compound  space group  functional  remark  highest Γ-point phonon frequency [1/cm]
MgZn3Se2Te2  Cmm2  PET-MAD-S 1.6 (machine-learned potential)  without LO-TO splitting  287
PtNi7B4  Cmm2  PET-OMat-S (machine-learned potential)  without LO-TO splitting  533
Zr2NiSi3  P63/mmc  SevenNet-0 (machine-learned potential)  without LO-TO splitting  353
BaSiS3  C2/m  PBEsol  without LO-TO splitting  580